W substituting for Al at the Σ5 (310)[001] symmetric tilt grain boundary in NiAl with the CsCl structure, solute coverage of one atom per 0.78 nm²
functional: r2SCAN
remark: not checked against measurements
segregation energy from a substitutional site in bulk NiAl (negative if bound) (most stable site): -0.41 eV